Computed values

Q: What does r²SCAN give for diffusion of interstitial Al in Si2W in I4/mmm, tetragonal (remark: not checked against measurements; may not be converged with the cell's size)?
A: The formation energy of the highest transition state for Al migration, referenced to bulk Al is 6.85 eV.

Task: estimate the r2SCAN-D4//PBE0-D3(BJ) result for the gas-phase reaction Cu(OtBu) → Cu(OH) + Me2C=CH2 (remark: not checked against measurements; the program warned about an electronic state).
Answer: enthalpy of activation, ΔH‡, at T = 298 K for one step 198.8 kJ mol⁻¹

Task: estimate the DD-PBE0 on HSE06 geometries result for a B dopant on a Si site neighboring an O monovacancy (B_{Si}–V_{O}) in low quartz (O2Si) (charge 0, spin 1/2, about C1 symmetry, nucleus: O with 2 Si at 1.61 to 1.63 Å, 1.63 Å from the atom with the most spin).
Answer: isotropic part of the ¹⁷O hyperfine tensor -52.5 MHz, ¹⁷O axial hyperfine parameter b with A∥ = a + 2b -12.5 MHz, CQ(¹⁷O) -5.31 MHz and atomic spin population (Voronoi partitioning) 0.073 electrons

Q: What does HSE06-D3(BJ) on r2SCAN+rVV10 geometries give for one Cl atom + pristine 1L-WS2 (1H phase, no substrate) (remark: barely checked against measurements)?
A: The binding energy Eb at the lowest-energy site (with respect to the isolated atom, positive for binding) is 0.77 eV and the energy relative to ½ Cl2 (at its deepest site) is 0.55 eV.

Task: estimate the r²SCAN result for the asymmetric 45.0° tilt grain boundary about [110], (-2 2 7)/(-5 5 3) in bcc Mo.
Answer: excess volume per area, ΔV/A 0.26 angstrom and shortest molybdenum-molybdenum distance 2.40 angstrom

Q: What does r2SCAN on HSE06 geometries give for Fe on Ti's site in anatase TiO2 in I41/amd (charge +2, spin 2, about Cs symmetry, nucleus: O with 1 Fe at 1.78 Å and 2 Ti at 2.03 to 2.06 Å, 1.78 Å from the atom with the most spin) (remark: a lower, rearranged state exists; in a test radical the isotropic part was over 25% off the all-electron value)?
A: The isotropic part of the ¹⁷O hyperfine tensor is -3.80 MHz and the ¹⁷O axial hyperfine parameter b with A∥ = a + 2b is 5.03 MHz.

Q: What does HSE06 on r2SCAN geometries give for an O atom (bonded to 2 In, 1 Ga and 1 Zn; 3.38 Å from the defect) at interstitial H (charge -1; as a hydroxyl; nearest metals Zn at 2.2 Å, Zn at 2.4 Å, In at 2.8 Å, Ga at 2.9 Å and Zn at 3.1 Å) in amorphous InGaZnO4 (remark: such values missed their lab check; a learned potential made the glass; metals trap two of the electrons, and in HSE06 such forms are almost never as stable as charge +1; includes a lasting rearrangement of the glass)?
A: The ¹⁷O NMR quadrupolar coupling parameter C_Q is 3.79 MHz.

Task: estimate the harmonic transition-state theory on RPBE//rev-vdW-DF2 result for the reaction CH2CCH* → CHCCH* + H* on Si-terminated CoSi2(111).
Answer: log10 of the forward rate coefficient in s⁻¹ at 200 °C 0.4, log10 of the forward rate coefficient in s⁻¹ at 300 °C 2.7, log10 of the forward rate coefficient in s⁻¹ at 400 °C 4.3 and lg(k_rev/s⁻¹) at 300 °C, site-normalised, unit coverages 4.3

Q: What does r2SCAN on r2SCAN+rVV10 geometries give for 2H-WS2:As (P63/mmc, [As] = 3.7×10²⁰ cm⁻³, 1% of S sites) (layered crystal in bulk form, ordered neutral dopants, lattice vectors from the r2SCAN+rVV10-relaxed undoped crystal) (remark: not checked against measurements)?
A: The change in the Fermi level's distance below the VBM on including SOC (rigid bands of the undoped host holding as many holes) is -0.001 eV.

Q: What does RPBE give for the Σ51 (551)[1-10] symmetric tilt grain boundary in rock-salt HfN (remark: not checked against measurements; a lower structure may exist)?
A: The grain-boundary energy, γGB is 1.572 J m-2.

Q: What does ωB97M-V/SMD//B3LYP-D4 with no outer waters give for [CdF2(H2O)4](aq) + F⁻(aq) ⇌ [CdF3(H2O)2]⁻(aq) + 2 H2O (remark: this method missed its lab check; the method's mean absolute error on like measurements is 8.1 log units)?
A: The log10 K_assoc at T = 25 °C is 9.8 and the standard Gibbs energy of reaction (ΔrG°) at 25 °C is -55.9 kJ mol⁻¹.

Q: What does r²SCAN give for an O atom (neighbours Ga at 1.83 Å (which has 4 O), Zn at 1.96 Å (3 O), In at 2.08 Å (6 O); 3.22 Å from the defect) at an O vacancy (charge +1; the missing O was bonded to 1 In, 1 Ga and 2 Zn; nearest metals Zn at 1.9 Å, Zn at 1.9 Å, Ga at 2.0 Å, In at 2.4 Å and In at 3.3 Å) in In-Ga-Zn oxide (amorphous, 2:3:1 metal atomic ratio) (remark: a learned potential made the glass; the structure isn't a minimum in HSE06; this form is never the stable one in HSE06)?
A: The Ns↑ − Ns↓ in the atom's PAW sphere is 0.006 electrons and the l = 1 projected spin population in the atom's PAW augmentation sphere is 0.045 electrons.